First-principles data

Crystal, System, Functional, Remark, Result
amorphous-phase Ga2O3, "O atom (bonded to 3 Ga; 2.67 Å from the defect) at an O vacancy holding two H (charge +2; as one H on metal and a hydroxyl; the missing O was bonded to 3 Ga; nearest metals Ga at 1.8 Å, Ga at 1.9 Å, Ga at 2.2 Å, Ga at 2.8 Å and Ga at 2.9 Å)", r2SCAN, such values missed their lab check; a learned potential made the glass, C_Q (e²qQ/h) of ¹⁷O 5.08 MHz; electric field gradient asymmetry parameter 0.66
electron-impact ion-pair formation from gas-phase HNSi giving SiN⁺ and H⁻, parent molecule: iminosilylene, ωB97M-V//ωB97X-D3(BJ), not checked against measurements, reaction threshold energy from thermochemistry at 0 K 14.46 eV
tetragonal (P42/nmc) HfO2 with C on 3.12% of the cation sites, "stress-free, one quasi-random Hf31CO64 cell", LDA, "not checked against measurements; the tetragonal cell is distorted, and is tetragonal only on average", calculated E_gap (counting any defect levels) 4.2 eV
RhHF5(ads) on Rh(111), -, optB88-vdW//rev-vdW-DF2, the same calculation in rev-vdW-DF2 missed its lab check, "formation energy, ΔE_form, using solid Rh, HF gas and H2 gas as references 1.85 eV"
Mo (bcc) sigma-5 (310)[001] symmetric tilt boundary containing N, "minimum-energy interstitial configuration, one solute per 0.78 nm²", r2SCAN, this method missed its lab check, energy of the segregated solute minus that of the solute on an interstitial site in bulk Mo -1.88 eV
amorphous indium zinc oxide with an atomic In:Zn ratio of 1:2, "H atom (neighbours Zn at 1.82 Å (which has 3 O), In at 1.95 Å (4 O), In at 2.17 Å (5 O); nearest O at 2.73 and 2.76 Å) at an O vacancy holding two H (charge +1; as two H on metals; the missing O was bonded to 2 In and 2 Zn; nearest metals Zn at 1.9 Å, In at 2.1 Å, In at 2.3 Å, Zn at 3.0 Å and Zn at 3.4 Å)", HSE06 on r²SCAN geometries, a learned potential made the glass; this form is never the stable one in HSE06, ¹H isotropic hyperfine parameter a 20.3 MHz; A_min(¹H) (hyperfine principal value of smallest magnitude) 17.0 MHz; intermediate-magnitude principal value of the ¹H hyperfine tensor 17.9 MHz; ¹H hyperfine coupling tensor principal component (largest in magnitude) 25.9 MHz
amorphous InGaZnO4 of low density (5.24 g/cm³), "O atom (bonded to 3 Ga at 1.84 to 1.93 Å), defect-free, quenched sample 3", r²SCAN with semicore states, such values missed their lab check; a learned potential made the glass, C_Q (e²qQ/h) of ¹⁷O 5.87 MHz
"Ta(NtBu)(NEt2)3 adsorbed on a free monolayer of MoS2, with one top S in 16 missing", associative (non-dissociative) adsorption at 0.72 nm⁻², RPBE-D3//r²SCAN+rVV10, "not checked against measurements; the gap nearly closes, so it's sensitive to the cell and method", binding energy to the surface (negative if bound) -1.18 eV
"bilayer WSe2 (0° twist, halfway between AbA BcB and AbA CaC)", "ε_biaxial = +1%, registry given bottom first, anions in caps", r²SCAN+rVV10, not checked against measurements, energy difference ΔE with respect to the AbA BcB stacking order 15.12 meV per unit cell; spacing of the atomic planes bounding the van der Waals gap 3.380 Å
amorphous gallium zinc oxide with an atomic Ga:Zn ratio of 1:2, "Zn atom (neighbours O at 1.91, 1.96, 1.99 and 2.03 Å; nearest metal Zn at 2.94 Å; 4.34 Å from the defect) at an O vacancy (charge +1; the missing O was bonded to 1 Ga and 3 Zn; nearest metals Ga at 2.0 Å, Zn at 2.2 Å, Zn at 2.3 Å, Zn at 2.7 Å and Zn at 3.3 Å)", r2SCAN, not checked against measurements; a learned potential made the glass; the isotropic part lacks core polarization; this form is never the stable one in HSE06, ⁶⁷Zn isotropic hyperfine parameter A_iso 11.7 MHz; ⁶⁷Zn hyperfine principal value (smallest in magnitude) 10.7 MHz; ⁶⁷Zn hyperfine principal value (intermediate in magnitude) 11.4 MHz; largest-magnitude principal component of the zinc-67 hyperfine interaction 12.9 MHz
polar o-phase (Pca21) Hf0.5Zr0.5O2 (111) film with 5 layers of metal ions and vacuum on both sides, "polar c axis, layer-by-layer Hf/Zr ordering, 1 adsorbed HCl per face per 45 Å² surface unit cell", r²SCAN+rVV10, not checked against measurements, ECN of cation layer 1 from the P+ surface 5.9; ECN of cation layer 2 from the P+ surface 6.7; ECN of cation layer 3 from the P+ surface 6.6; ECN of cation layer 4 from the P+ surface 6.5; ECN of cation layer 5 from the P+ surface 6.0
substitutional B on one Si site 2.5 Å below the Si-terminated (112) surface of tetragonal MoSi2, -, rev-vdW-DF2, this method missed its lab check on pure metals, ΔE for host + BH3(g) → host with B in place of one Si + 3/2 H2(g) + Si(s) -0.02 eV; segregation energy relative to the equivalent site 4.4 Å below the surface (negative if this site is favored) -0.72 eV